HSE06 hybrid DFT predicts that GeSn4C in Cm has a volume of 25.5 Å³/atom.